DFT results

Within DFT (r2SCAN), an In atom (bonded to 6 O; 2.33 Å from the defect) at an O vacancy holding two H (charge +2; as one H on metal and a hydroxyl; the missing O was bonded to 1 In, 1 Ga and 2 Zn; nearest metals Ga at 1.8 Å, Zn at 2.1 Å, In at 2.3 Å, Zn at 2.5 Å and Zn at 3.3 Å) in a-InGaZnO$_{4}$ (cooling rate 270 K/ps) (remark: such values missed their lab check, which had only other elements; a learned potential made the glass) is found to have a ¹¹⁵In C_Q of 191 MHz and an EFG tensor asymmetry of 0.21.